With r2SCAN+rVV10, we obtain for Tl2TeO6 (P321) a volume of 13.3 Å^3/atom.